| formula | space group | system | theory | remark | axial ⁹¹Zr hyperfine coupling b (A∥ = a + 2b) [MHz] |
|---|---|---|---|---|---|
| monoclinic ZrO2 | P21/c | N on O's site next to Ta on Zr's site, charge +1, spin 1/2, on the O site with 3 Zr at a mean 2.09 Å, about C1 symmetry, nucleus: Zr with 6 O at 2.03 to 2.26 Å and 1 N at 2.25 Å, 2.25 Å from the atom with the most spin | DD-PBE0 on HSE06 geometries | hardly checked against measurements for such a metal; this charge is never the stable one; the isotropic part lacks core polarization | 0.51 |